Calculated properties

1. GeSSe, sheet, on the lattice of HfSSe: r2SCAN (remark: doubtful) EA 6.2 eV
2. SnO$_2$, free-standing 2D crystal, +2% in-plane uniaxial strain perpendicular to the shortest lattice vector: PBE EA 5.8 eV
3. AgCl, free-standing 2D crystal: PBEsol+D3(BJ) EA 4.9 eV
4. Bi$_2$Sb$_4$Se$_3$Te$_6$, free-standing 2D crystal, in-plane ε$_{xx}$ = ε$_{yy}$ = +2%: HSE06 EA 4.7 eV
5. ordered SnS$_{1.5}$Se$_{0.5}$, free-standing 2D crystal, in-plane ε$_{xx}$ = ε$_{yy}$ = +3%: PBEsol (remark: doubtful) EA 5.3 eV
6. GeTe, free-standing 2D crystal, in-plane ε$_{xx}$ = ε$_{yy}$ = +3%: PBEsol EA 3.6 eV
7. Bi2Se3, sheet: HSE06@PBE EA 4.8 eV
8. Ga2TeSe, sheet, +4.5% uniaxial strain along a shortest lattice vector, other dimensions held: HSE06 (remark: doubtful) EA 4.4 eV
9. ZrHfS2Se2, sheet, on the lattice of ZrPtS2Se2: PBE EA 5.3 eV
10. In$_3$Se$_2$S, free-standing 2D crystal, in-plane ε$_{xx}$ = ε$_{yy}$ = +1%: r2SCAN (remark: doubtful) EA 4.5 eV
11. PbSe, sheet, -0.5% uniaxial strain in its plane, at right angles to a shortest lattice vector: rVV10 EA 3.5 eV
12. SnO, free-standing 2D crystal, uniaxial strain ε$_{xx}$ = -1%, x ∥ shortest lattice vector: WC EA 2.3 eV
13. In$_2$Ga$_4$Se$_3$S$_3$, free-standing 2D crystal, uniaxial strain ε$_{xx}$ = +6%, x ∥ shortest lattice vector: PBEsol (remark: doubtful) EA 4.5 eV
14. PbO, free-standing 2D crystal, in-plane ε$_{xx}$ = ε$_{yy}$ = +3%: r²SCAN+rVV10+SOC EA 2.2 eV
15. MoSe2, sheet, +2.4% uniaxial strain in its plane, at right angles to a shortest lattice vector: PBE EA 4.0 eV
16. ordered PbS$_{0.5}$Se$_{0.5}$, free-standing 2D crystal: PBEsol (remark: doubtful) EA 3.2 eV
17. SbP, free-standing 2D crystal, in-plane ε$_{xx}$ = ε$_{yy}$ = +3%: r²SCAN+D3(BJ) (remark: doubtful) EA 4.2 eV
18. ordered W$_{0.5}$Mo$_{0.5}$S$_2$, free-standing 2D crystal, with the lattice vectors of WMoSe$_4$: PBEsol EA 4.8 eV
19. ScGe$_2$SbS$_5$, free-standing 2D crystal, uniaxial strain ε$_{xx}$ = +1%, x ∥ shortest lattice vector: HSE06 (remark: doubtful) EA 5.7 eV
20. Bi$_2$Te$_2$Se, free-standing 2D crystal, in-plane ε$_{xx}$ = ε$_{yy}$ = -0.8%: LDA EA 4.6 eV
21. GeS, free-standing 2D crystal, uniaxial strain ε$_{xx}$ = -0.75%, x ∥ shortest lattice vector: HSE06@PBE EA 3.1 eV
22. GeSb$_2$Se$_4$, free-standing 2D crystal: HSE03 (remark: doubtful) EA 4.6 eV
23. LaCl$_3$, free-standing 2D crystal: revPBE EA 3.5 eV
24. GeBiSbTe4, nanosheet: HSE06 (remark: doubtful) EA 4.1 eV